Calculations on the gas-phase dissociative electron attachment e⁻ + GaCl2(OMe) → GaCl(OMe) + Cl⁻ with r²SCAN-D4//ωB97X-D3(BJ) (remark: not checked against measurements) yield a thermochemical threshold at 0 K of 0.56 eV.

Calculations on benzoic acid adsorbed on amorphous SiO<sub>2</sub> with 4.1 OH per 100 Å² of surface (1.45 nm² cell) with rev-vdW-DF2//r²SCAN+rVV10 (remark: not checked against measurements; one patch of a glass that a learned potential made; the slab has a lower form) yield an E<sub>ads</sub> of the molecule (negative = bound) of -1.35 eV.